compound, symmetry, theory, result
tetragonal BiAl2Se4, P4/nnc, r²SCAN+rVV10, ⟨q_Bader⟩(Bi) 0.86 e; ⟨q_Bader⟩(Al) 2.22 e; ⟨q_Bader⟩(Se) -1.33 e
orthorhombic Y4Ni3Al, Pmm2, DFT-r2SCAN, ⟨q_Bader⟩(Y) 1.47 e; ⟨q_Bader⟩(Ni) -1.68 e; ⟨q_Bader⟩(Al) -0.83 e
monoclinic YCu2F6, C2/m, r²SCAN+U, ⟨q_Bader⟩(Y) 2.42 e; ⟨q_Bader⟩(Cu) 1.13 e; ⟨q_Bader⟩(F) -0.78 e
cubic Ra2CaOsO6, Fm-3m, DFT-r2SCAN, ⟨q_Bader⟩(Ra) 1.63 e; ⟨q_Bader⟩(Ca) 1.57 e; ⟨q_Bader⟩(Os) 2.53 e; ⟨q_Bader⟩(O) -1.23 e